DFT results

When InBNSb [P3m1] is calculated with PBE+D3(BJ), the single-crystal elastic constant C44 is 28.13 GPa, the Poisson's ratio (Hill) is 0.287, the aggregate compressional wave velocity V_P is 4.947 km s⁻¹, the aggregate shear-wave velocity V_S is 2.701 km s⁻¹ and the Debye characteristic temperature from elastic data is 345.5 K.